Simulation summary

compound; space group; system; method; remark; result
Hf2ZrSe3Te3; Cm, No. 8; 2D sheet, 1L; PBE+D3(BJ); -; work function 4.9 eV
rock-salt LaAs; Fm-3m; -; PBE+SOC; doubtful; density of states within about 0.2 eV of the Fermi energy 0.100 states/eV per atom
ordered Hf0.25Zr0.5Ti0.25O2; Cmmm, No. 65; (010) facet, 10.3-Å-thick slab; r2SCAN; -; conduction band minimum below the vacuum level 5.2 eV
HfSeTe; -; antimony replacing selenium in a sheet, 8.33% Sb-doped; LDA; -; density of states within about 0.4 eV of the Fermi energy 0.210 states/eV per atom